First-principles data

GaN (P63mc), interstitial Cu at the threading edge (a-type) dislocation, Burgers vector 1/3⟨11-20⟩, line along [0001], glide plane (1-100), core structure: 8 ring, one defect per 10.4 Å of line; r2SCAN; distance from Cu to its nearest atom (at the core, charge +1) 1.79 Å; Löwdin charge of Cu (at the core, charge +1) 0.91 e; distance of its best site from the core's centre (charge +1) 1.2 Å; excess Voronoi volume of its best site in the clean core (charge +1) 9.7 %
cubic ZnSe (F$\bar{4}$3m), Cu_Zn at the Zn core of the 30° Shockley partial dislocation, Burgers vector 1/6⟨112⟩, line along ⟨110⟩, glide plane (111), core structure: glide set, unreconstructed, one defect per 16.0 Å of line; r2SCAN; distance from Cu to its nearest atom (at the core, charge -1) 2.32 Å; Löwdin charge of Cu (at the core, charge -1) 0.58 e; distance of its best site from the core's centre (charge -1) 0.2 Å; excess Voronoi volume of its best site in the clean core (charge -1) 14.5 %